First-principles data

r2SCAN+rVV10 predicts that the band of the Ge-Cl stretch of Cl bonded to Ge (one mode per cell) at the reacting site after the step SiH2Cl2(g) → SiH2Cl* + Cl* (at neighbouring atoms of two dimers in one row (bare Ge and bare Ge)) on Si(001)-(2×1) surface terminated with hydrogen except at the reaction site (lateral cell size 2.4 nm²) (remark: the product may have lower forms) has a mean bond length ⟨r⟩ of the stretching bonds of 2.190 Å and a Cartesian harmonic force constant k coupling the two atoms along their bond of 11.3 eV/Å².

rev-vdW-DF2 predicts that the band of the O-H stretch of hydrogen-bonded OH bonded to Si (the 2nd highest in wavenumber of 3 such; one mode per cell) at the reacting site before the step O-H* + HfCl4 → O-HfCl3* + HCl on OH-terminated amorphous SiO2 (4.1 OH nm⁻²) (lateral cell size 1.5 nm²) (remark: one small patch, and a learned potential made the glass) has a mean bond length ⟨r⟩ of the stretching bonds of 0.985 Å.